## low-density non-crystalline InGaZnO4 (mass density 5.53 g/cm³), O atom (bonded to 2 Ga and 1 Zn; 2.98 Å from the defect) at an O vacancy (charge +2; the missing O was bonded to 1 In and 3 Zn; nearest metals Zn at 2.1 Å, In at 2.2 Å, Zn at 2.7 Å, Zn at 2.8 Å and Ga at 3.3 Å)
HSE06 on r2SCAN geometries results
remark: such values missed their lab check; a learned potential made the glass; the sign means little, as η is near 1
nuclear quadrupole coupling constant C_Q of ¹⁷O: 3.92 MHz

## amorphous indium-gallium oxide (1:1 In:Ga), O atom (bonded to 3 In; 3.51 Å from the defect) at an O vacancy (charge 0; the missing O was bonded to 3 In; nearest metals In at 1.7 Å, In at 1.9 Å, In at 2.6 Å, Ga at 3.4 Å and Ga at 3.5 Å)
HSE06 on r2SCAN geometries results
remark: such values missed their lab check; a learned potential made the glass
nuclear quadrupole coupling constant C_Q of ¹⁷O: 4.54 MHz

## amorphous gallium-zinc oxide (5:1 Ga:Zn), O atom (bonded to 3 Ga; 3.57 Å from the defect) at an O vacancy holding one H (charge -1; as H on metal; the missing O was bonded to 2 Ga and 1 Zn; nearest metals Ga at 1.2 Å, Ga at 1.8 Å, Zn at 2.5 Å, Ga at 3.3 Å and Ga at 3.3 Å)
r2SCAN results
remark: such values missed their lab check; a learned potential made the glass; metals trap two of the electrons, and in HSE06 such forms are almost never as stable as charge +1
nuclear quadrupole coupling constant C_Q of ¹⁷O: 5.25 MHz
ηQ: 0.32

## amorphous In-Ga-Zn oxide (In:Ga:Zn = 10:1:1), O atom (bonded to 4 In; 4.00 Å from the defect) at interstitial H (charge -1; as H on metal; nearest metals In at 2.0 Å, In at 2.0 Å, In at 2.5 Å, In at 3.0 Å and Zn at 3.1 Å)
r2SCAN results
remark: such values missed their lab check; a learned potential made the glass; usually not the lowest form at this charge
nuclear quadrupole coupling constant C_Q of ¹⁷O: 4.02 MHz
ηQ: 0.33